Computed values

Np₂Se₅(101) surface (P4₂/nmc), top layer half a plane of Se, then NpSe
functional: DFT-r2SCAN
Se surface-atom displacement along the outward normal, referenced to the slab center: -0.01 Å

ScO₂ (C2/m), vacant oxygen site, site 4i at 0.4 0 0.55, in equilibrium with the phases into which the crystal would decompose
functional: r2SCAN with HSE06 band edges
remark: further charges may be stable
formation energy with the Fermi level at midgap: 0.72 eV

KSmS₂(101̄1) surface (R3̄m), top layer half a plane of K, then S
functional: r2SCAN+rVV10
K surface-atom displacement along the outward normal, referenced to the slab center: 0.04 Å

C (Fd-3m), interstitial F, in the growth that favours it most
functional: r2SCAN with HSE06 band edges
formation energy with the Fermi level at midgap: 13.24 eV

KNb₃O₈ (Cmcm), molybdenum atom occupying a niobium lattice site, site 8f at 0 0.37 0.06
functional: r2SCAN with HSE06 band edges
remark: Its formation energy is below zero at every Fermi level, so either the crystal takes up this defect in bulk, or a competing phase that would limit it isn't listed
emission FWHM at 300 K for hole capture in charge state 0: 0.63 eV

Ca₃Ir₄Si₄(211) surface (I4̄3m), top layer Ca (out of CaIrSi), then Si
functional: DFT-r2SCAN
workfunction: 2.95 eV

Zn₃BeSe₄ (P4̄3m), nickel atom occupying a zinc lattice site
functional: r2SCAN with HSE06 band edges
number of singly occupied orbitals in the +1 charge state: 3
number of singly occupied orbitals in the 0 charge state: 2
number of singly occupied orbitals in the -1 charge state: 1

Y₂ScN₃(101̄2) surface (P3̄m1), top layer Y₂ScN₃, then Y₂ScN₃
functional: DFT-r2SCAN
half the trace of the surface stress tensor (tensile positive): 2.7 N/m